crystal, symmetry, case, method, work function [eV]
trigonal potassium hafnium nitride KHf₂N₃ (0001) surface, P3̄m1, -, r2SCAN+rVV10, 1.8
tetragonal erbium platinum silicide ErPt₂Si₂ (101) surface, I4/mmm, -, r²SCAN, 3.6
cubic nickel gallium silicide NiGaSi (110) surface, F4̄3m, treated as non-magnetic, r²SCAN, 4.8
orthorhombic Mg₂Pt intermetallic, Fddd, (011)-oriented surface, r²SCAN, 3.9
orthorhombic Ca₂Ru₂Al intermetallic, Immm, (001)-oriented surface, r²SCAN, 1.9
Heusler Au2ZrIn, Fm-3m, (331) surface, r²SCAN, 4.5
tetragonal titanium aluminum antimonide Ti₅AlSb₂ (101) surface, I4/mcm, -, r²SCAN, 3.9
half-Heusler LuNiBi, F-43m, "(110) surface, no spin", r2SCAN+rVV10, 3.7